Calculated properties

compound, space group, system, method, result
Ti-Cu-Al compound Ti₃CuAl₂, No. 10, applied [001]–[010] shear of +2.25%, EAM (force field), energy relative to the unstrained cell 0.722 meV/atom; shear stress 0.622 GPa
indium scandium aluminum oxide (InScAl₂O₆), No. 14, "biaxial ε∥ = -0.5%, (001) plane", GGA-PBE, "energy relative to the unstrained cell 0.429 meV/atom; mean in-plane stress, positive in tension -1.271 GPa"
MoTeO6, Pmn21, -0.5% biaxial strain in the (010) plane, rev-vdW-DF2, "energy relative to the unstrained cell 0.521 meV/atom; mean in-plane stress, positive in tension -1.248 GPa"
HfZrCl8, P2, +2% biaxial strain in the (100) plane, MACE-MPA-0+D3(BJ) (machine-learned potential), "energy relative to the unstrained cell 1.567 meV/atom; mean in-plane stress, positive in tension 0.407 GPa"
hexagonal Gd2O3, P-3m1, +2% biaxial strain in the (0001) plane, rigid-ion Morse (force field), "energy relative to the unstrained cell 6.685 meV/atom; mean in-plane stress, positive in tension 3.510 GPa"
Li₃AlAs₂Mo₂O₁₄, No. 2, "ε_[001] = -2.4%, uniaxial", SevenNet-0+D3(BJ) (machine-learned potential), "energy relative to the unstrained cell 2.110 meV/atom; uniaxial stress, positive in tension -2.494 GPa"
In2Ga2Se3Te, Cm, +2% biaxial strain in the (100) plane, PBE+D3(BJ), "energy relative to the unstrained cell 5.586 meV/atom; mean in-plane stress, positive in tension 1.534 GPa"
Mn-Fe-Co compound Mn₂Fe₂Co, No. 8, "biaxial ε∥ = +1.2%, (001) plane", MEAM (force field), "energy relative to the unstrained cell 1.911 meV/atom; mean in-plane stress, positive in tension 2.067 GPa"
Ti4Ta3VC8, C2/m, -2.4% uniaxial strain along [001], GGA-PBE, "energy relative to the unstrained cell 9.603 meV/atom; uniaxial stress, positive in tension -11.91 GPa"
barium strontium niobium oxide (Ba₃SrNb₂O₉), No. 164, applied [11̄00]–[112̄0] shear of +4.5%, PET-MAD-S 1.6 (machine-learned potential), energy relative to the unstrained cell 6.349 meV/atom; shear stress 2.879 GPa
ordered Si₀.₃₇₅Ge₀.₆₂₅, No. 8, "biaxial ε∥ = +1.5%, (001) plane", GFN1-xTB (tight binding), "energy relative to the unstrained cell 4.068 meV/atom; mean in-plane stress, positive in tension 1.820 GPa"
Ga₂AlInAsBi₃, No. 8, "ε_[010] = +2%, uniaxial", GGA-PBEsol, "energy relative to the unstrained cell 1.852 meV/atom; uniaxial stress, positive in tension 0.995 GPa"